Within ωB97X-D3(BJ), the vapor-phase conversion of ScCl3 and BBr3 into ScBrCl2 and BBr2Cl by exchange of ligands is found to have a Sc-Br bond length in the first product (bond formed by the reaction) of 2.42 Å, a Mayer bond order (MBO) of the newly formed Sc–Br bond in the first product of 1.09, a Hirshfeld stockholder charge on the first product's scandium atom of 0.66 e, a B-Cl bond length in the second product (bond formed by the reaction) of 1.73 Å, a Mayer bond order (MBO) of the newly formed B–Cl bond in the second product of 1.36 and a Hirshfeld atomic charge of B in the second reaction product of 0.11 e.